DFT results

## O vacancy with 2 neighboring O replaced by 2 N, near the a-HfO2/a-In2O3 interface, 2.0 Å deep in a-HfO2, measured from interface 1
HISS results
remark: one site in one model; the defect moves or rebonds away from this site; a nearby site is lower; a lower state of another sort isn't counted; includes a wider rearrangement of the stack; an unsure charge correction; the same calculation in HSE06 missed its lab check
thermodynamic charge-state transition energy (+6/+3) measured from the valence band top of amorphous In2O3: 2.45 eV